We ran DFT (PBEsol) on CuNaBrI [P3m1] and found that its formation enthalpy is -0.88 eV atom⁻¹.
When AlFe2Cr [F-43m] is calculated with RPA@PBEsol (remark: doubtful: it includes the strain energy of another functional's geometry), the formation enthalpy is -0.10 eV atom⁻¹.
We ran SevenNet-0+D3(BJ) (machine-learned potential) on C6H6Ga2F2O4 [P-1] and found that its formation enthalpy is -0.81 eV atom⁻¹.
When Sn2Co [Fddd] is calculated with DFT (PBEsol), the formation enthalpy is -0.11 eV atom⁻¹.
When rhombohedral B13N2 is calculated with MACE-MPA-0 (machine-learned potential), the formation enthalpy is -0.26 eV atom⁻¹.
When NiCr3P4 [P-1] is calculated with MS-B86bl (remark: not the ground state; doubtful: it includes the strain energy of another functional's geometry), the formation enthalpy is -0.42 eV atom⁻¹.
We ran r²SCAN+D3(BJ) on C6H6O4 [P2_1] (remark: doubtful: the cell isn't fully relaxed) and found that its formation enthalpy is -0.49 eV atom⁻¹.
When CsLiLaRuO6 [F-43m] is calculated with SCAN+rVV10, the formation enthalpy is -1.83 eV atom⁻¹.